Simulation summary

crystal & space group & case & functional & remark & electrical resistivity due to phonon scattering at 373 K, current along a [uOhm cm] & ρ$_{ph}$ along the b axis at 373 K [uOhm cm] & phonon-limited electrical resistivity along c at 373 K [uOhm cm] & orientationally averaged phonon-limited resistivity at 373 K [uOhm cm] \\
\hline
Nb$_{5}$B$_{6}$ & #65 & in the setting with a < b & r2SCAN with spin–orbit coupling + Boltzmann transport & the same calculation in r2SCAN missed its lab check & 15.3 & 17.0 & 19.3 & 17.1 \\